Simulation summary

We ran GGA-PBE on HfY2GeO7 (Cm) (5 GPa) and found that its conduction-band effective mass is 0.59 m_e.
When MgCdZn3S5 (R3m) is calculated with GGA-PBE, the V/N is 22 Å^3/atom.
When MnCaLi3N3 (R-3) is calculated with GGA-PBEsol, the magnetic moment per atom is 0.0 μ_B/atom.
We ran GGA-PBE on Zn3Mg2S3Se2 (R3m) and found that its harmonic mean of the directional hole effective masses is 0.433 m_e.
When TiZrSn2O6 (P4/mmm) is calculated with GGA-PBE (remark: doubtful: it includes the strain energy of another functional's geometry), the heat of formation is -2.3 eV atom⁻¹.
We ran GGA-PBEsol on a sheet of CoBrCl and found that its maximum spin magnetic moment on a single atom is 2.427 Bohr magnetons.
We ran GGA-PBE on Fe3Co2 (C2/m) (+2% biaxial strain in the (010) plane) (remark: doubtful) and found that its energy difference ΔE with respect to the unstrained lattice is 6.884 meV atom⁻¹.
When Mo4Se5Te3 (Pm) (-0.5% biaxial strain in the (001) plane) is calculated with PBE+D3(BJ) (remark: doubtful), the ε(0) is 17.